Computed values

With HSE06 ΔSCF, we obtain for an O atom (bonded to 4 Hf at 2.07 to 2.35 Å; 2.6 Å from the defect's centre; 2.4 Å into the monoclinic HfO2 from the interface) at an O vacancy (charge +2; 3.5 Å into the monoclinic HfO2 from the interface) in a stack of layer of (001)-oriented m-HfO2 with an amorphous SiO2 underlayer (remark: atoms' shifts narrowly missed their lab check; one small model of the interface; atoms move off their sites; the defect has rebonded away from its first site) a core-level O 1s binding-energy shift (relative to the mean line inside the monoclinic HfO2 without the defect) of 1.25 eV.
Calculations on an O atom (bonded to 1 In and 3 Zn; 2.54 Å from the defect) at an O vacancy holding one H (charge -1; as H on metal; the missing O was bonded to 1 In and 3 Zn; nearest metals Zn at 1.7 Å, Zn at 1.9 Å, In at 2.1 Å, Zn at 2.6 Å and Zn at 2.9 Å) in non-crystalline In-Zn oxide of metal composition In:Zn = 1:5 with r²SCAN (remark: such values missed their lab check; a learned potential made the glass; it may ionize in a larger cell; metals trap two of the electrons, and in HSE06 such forms are almost never as stable as charge +1) yield a quadrupole coupling C_Q of ¹⁷O of 2.40 MHz and a field-gradient asymmetry η of 0.45.
With HISS, we obtain for interstitially incorporated C close to where the SiO2 film meets the 4H-SiC(1-100) substrate (0.6 Å deep in a-SiO2 from interface 2, 1 O + 1 Si bonded in charge state +2, 3 Si bonded in charge state -2) (remark: one site in one model; shallow levels aren't counted; includes a wider rearrangement of the stack) a stable charge with the Fermi level at the VBM of 4H-SiC of 1 e and a stable charge with the Fermi level at the CBM of 4H-SiC of -1 e.
With r2SCAN+rVV10//rev-vdW-DF2, we obtain for the reaction ZrHI3* → ZrI3* + H* on Al-terminated D023-ZrAl3(110) (remark: the same calculation in rev-vdW-DF2 missed its lab check) an activation barrier from the adsorbed reactant of 0.60 eV.